First-principles data

Crystal  Symmetry  Functional  Vibrational free energy (50 K) [meV/atom]  Vibrational free energy (100 K) [meV/atom]  Vibrational free energy (200 K) [meV/atom]  Vibrational free energy (298 K) [meV/atom]  Vibrational free energy (600 K) [meV/atom]  Vibrational free energy (1000 K) [meV/atom]
monoclinic Cr3Te4  -  r²SCAN+rVV10  25  20  -3  -37  -186  -444
Sr2HoMoO6  P21/c  r²SCAN+U  55  53  40  20  -82  -273
Ba2 Cu1 Mg2 P3  P63/mmc, hexagonal  DFT (r2SCAN)  34  30  12  -17  -147  -378
Se4 Sn3  R-3m, rhombohedral  r²SCAN+rVV10  19  12  -16  -55  -221  -502